Calculated properties

formula	system	functional	remark	total energy gain from adding 2 free H atoms, charge state 0 throughout [eV]
V_O–2H complex near the interface of a-Al₂O₃ on a-InGa₃Zn₂O₈	a-InGa₃Zn₂O₈ side of interface 1, d = 1.1 Å	r²SCAN	one site in one model; not checked against measurements	5.13